{"formula": "(321) twin boundary in WSi2 with the C11b structure", "xc": "r²SCAN", "smallest distance between two Si atoms [angstrom]": 2.36, "closest Si-W approach [angstrom]": 2.40, "smallest distance between two W atoms [angstrom]": 3.11}
{"formula": "elemental silicon", "sg": "Fd-3m", "case": "under uniaxial compression along [100], all other stress components relaxed", "xc": "r²SCAN", "min. Si-Si distance at max. stress (neighbors defined at zero strain) [angstrom]": 2.34, "maximum Si-Si distance at maximum stress among pairs that are neighbors at zero strain [angstrom]": 2.34}
{"formula": "C54 titanium disilicide", "xc": "rev-vdW-DF2", "d_min(Si-Si) [angstrom]": 2.533, "d_min(Si-Ti) [angstrom]": 2.552, "d_min(Ti-Ti) [angstrom]": 3.205}